Ta2CoNiGe2 (Pmn2_1) by r²SCAN → modulus of rigidity 98 GPa, elastic modulus (E) 254 GPa
K2SeS4 (C2) by r²SCAN+rVV10 → formation enthalpy -0.65 eV per atom
K7Ga9S16 (P1) by r²SCAN+rVV10 → modulus of rigidity 17 GPa, elastic modulus (E) 43 GPa
KNa3Al4Te6 (C2/m), neutral V_Al, at the Al-rich extreme by r²SCAN → defect formation energy 1.95 eV
Ca6Cd2As2S5 (R-3m) by r²SCAN → modulus of rigidity 38 GPa, elastic modulus (E) 94 GPa
LiNi16IrO18 (Cm) by r²SCAN+U → site magnetic moment (max.) 1.66 Bohr magnetons, saturation magnetization 0.00 T, ferromagnetic stabilization energy relative to the lowest competing magnetic order -94 meV per magnetic atom
SiTeS (Cc) by the study of doping limits (r²SCAN+rVV10, against HSE06's band edges) → p-type Fermi-level pinning energy above the valence-band maximum -0.58 eV, n-type Fermi-level limit below EC 0.15 eV, max(n-type doping limit below CBM, p-type doping limit above VBM) 0.15 eV
Ba2SnAs4 (I-42d) by r²SCAN → mean atomic volume 32.3 Å3/atom
BiAlSiO5 (P2_1/c), Mg_Al by r²SCAN, against HSE06's band edges → EA − EV 0.79 eV, ionisation energy of the defect's deepest level with respect to the closer band edge 0.79 eV
MgSc2Te4 (R-3m) by DD-r²SCANH with spin-orbit coupling → calculated VBM–CBM gap 1.50 eV
HfMo2O8 (P63/m) by r²SCAN → formation enthalpy -2.52 eV per atom
HfNTe (C2/c) by HSEsol → calculated minimum direct energy gap 1.43 eV, calculated Eg (with SOC) 0.59 eV, crystallographic density Dx 8.54 g/cc, energy above the lowest-energy combination of other phases 70 meV atom⁻¹
V6Ni16Si7 G-phase(100) by r²SCAN → workfunction 4.91 eV
Ca3Al2As2P2 (C2/c) by r²SCAN → crystallographic density Dx 3.08 g/cc, energy above the lowest-energy combination of other phases -17 meV atom⁻¹, energy of cohesion 4.08 eV per atom
Ca2Sn5Te8(101) (P4/mmm) by r²SCAN+rVV10 → γ_surf 0.37 J m-2
Fe2Ga2S5(0001) (P6_3/mmc) by r²SCAN+rVV10 → γ_surf 0.13 J m-2
NaBaZnAlSe4 (P4/nbm) by HSE06 → calculated minimum direct energy gap 3.10 eV
Li5W3O11(OH) (P-1) by HSE06 → calculated VBM–CBM gap 6.06 eV
NaSbSe2(010) (C2/c) by r²SCAN+rVV10 → γ_surf 0.34 J m-2
RbKLi2O2 (Pcca) by r²SCAN+rVV10 → bulk elastic modulus 40 GPa
TiTaAuN (P-3m1), (0001) surface by r²SCAN (remark: on (0001), next to Au) → r2SCAN H2O(g) dissociative chemisorption barrier 1.32 eV, dissociation barrier of adsorbed H2O (r2SCAN) 1.60 eV, DFT-r2SCAN transition-state energy for bond cleavage in H2O 1.32 eV
Sc2Zr3C2O4(0001) (P-3m1) by r²SCAN → γ_surf 0.54 J m-2
KTlIn2Se4 (P4/mcc) by HSE06 → calculated minimum direct energy gap 2.81 eV, calculated Eg (with SOC) 2.43 eV
lead monosulfide (Cmcm) by HSE06+D3 → magnetic moment per atom 0.00 μB/atom